Simulation summary

Formula & System & Method & Remark & Result \\
\hline
vacancy of N beside a vacancy of N in free-standing monolayer h-BN & - & r²SCAN+rVV10 & such values missed their lab check & (+2/+1) thermodynamic transition level above the valence band edge -1.61 eV; (+2/+1) charge transition level relative to the vacuum level -7.65 eV; (+1/0) thermodynamic transition level above the valence band edge 0.36 eV; (+1/0) charge transition level relative to the vacuum level -5.69 eV; (0/-1) thermodynamic transition level above the valence band edge 3.84 eV; (0/-1) charge transition level relative to the vacuum level -2.21 eV \\
gaseous GaFI2 & name: fluorodiiodogallium & ωB97M-V//ωB97X-D3(BJ) & - & ΔE for cation relaxation from the neutral equilibrium structure -0.40 eV; ΔE for anion relaxation from the neutral equilibrium structure -1.28 eV \\